AuMnPd (P1)
functional: r2SCAN
ΔHf: -0.4 eV/atom

AlGaS4Si (I222)
functional: r2SCAN
ΔHf: -0.8 eV/atom

As2SSe2 (P21/m)
functional: r²SCAN+rVV10
ΔHf: -0.1 eV/atom

Au3Er (Pmmn)
functional: r2SCAN
ΔHf: -0.8 eV/atom